Simulation summary

- Si: the Si(001) surface with 1 Cl and 2 F added, and 1 Si removed, structure 557da7: PBEsol energy from the start -0.72 eV